Computed values

formula; system; theory; remark; highest Γ-point phonon frequency [1/cm]
B2 TiRu; +3% biaxial strain in the (110) plane; PBEsol; without LO-TO splitting; 225